Computed values

Q: What does r²SCAN molecular dynamics give for one impact of a neutral 35 eV Ar atom on fluorinated monoclinic HfO2(-111), with 18.3 F per nm² (incident along the normal, on a line that passes 1.14 Å from F 1.0 Å above the top and 1.30 Å from Hf 0.5 Å below the top, slab at 0 K) (remark: not checked against measurements; one trajectory, not a mean)?
A: The number of the slab's bonds left broken is 0.00.

Q: What does r²SCAN molecular dynamics give for one impact of a neutral 15 eV Ar atom on single layer of MoS2 (incident along the normal, aimed at a point 0.1 Å from the highest Mo atom, on a line that passes 1.77 Å from S at the top and 1.80 Å from S at the top, slab at 0 K) (remark: not checked against measurements; one trajectory, not a mean)?
A: The number of the slab's bonds left broken is 0.00.

Task: estimate the r²SCAN molecular dynamics result for one impact of a neutral 50 eV Ar atom on bare Si(100)-p(2×2) surface with asymmetric dimers (incident at 55° from the normal, on a line that passes 0.80 Å from Si at the top and 1.31 Å from Si 1.4 Å below the top, slab at 0 K) (remark: not checked against measurements; one trajectory, not a mean).
Answer: number of the slab's bonds left broken (between the atoms that remain, after relaxing) 8 and number of new bonds in the slab (between the atoms that remain, after relaxing) 14

Task: estimate the r²SCAN molecular dynamics result for one impact of a neutral 14.3 eV Xe atom on clean (111)-oriented platinum surface (polar angle of incidence 45°, impact parameters of 0.89 Å and 1.11 Å with respect to two first-layer Pt atoms, surface temperature 0 K) (remark: not checked against measurements; one trajectory, not a mean).
Answer: number of the slab's bonds left broken 0.00

Q: What does r²SCAN molecular dynamics give for one impact of a neutral 15 eV He atom on clean (100)-oriented tungsten surface (incident along the normal, on a line that passes 0.19 Å from W 1.5 Å below the top and 0.21 Å from W 4.7 Å below the top, slab at 0 K) (remark: not checked against measurements; one trajectory, not a mean)?
A: The number of the slab's bonds left broken is 0.00.

Task: estimate the r²SCAN molecular dynamics result for one impact of a neutral 5 eV Ar atom on graphite cut parallel to the (0001) plane (polar angle of incidence 60°, impact parameters of 1.74 Å and 1.03 Å with respect to two first-layer C atoms, surface temperature 0 K) (remark: not checked against measurements; one trajectory, not a mean).
Answer: number of the slab's bonds left broken 0.00

Q: What does r²SCAN molecular dynamics give for one impact of a neutral 25 eV Cl atom on clean (111)-oriented copper surface (incident along the normal, on a line that passes 0.71 Å from Cu at the top and 1.90 Å from Cu at the top, slab at 0 K) (remark: not checked against measurements; an atom too slow to escape was removed all the same; one trajectory, not a mean)?
A: The number of the slab's bonds left broken is 0.00.

Q: What does r²SCAN molecular dynamics give for one impact of a neutral 25 eV Ar atom on rearranged form of amorphous SiO2 with F (incident along the normal, aimed at a point 0.1 Å from the middle of the widest gap between the top atoms, on a line that passes 1.84 Å from F 0.5 Å below the top and 1.56 Å from O 1.2 Å below the top, slab at 0 K) (remark: not checked against measurements; one trajectory, not a mean; a learned potential made the glass)?
A: The number of the slab's bonds left broken (between the atoms that remain, after relaxing) is 2 and the number of new bonds in the slab (between the atoms that remain, after relaxing) is 2.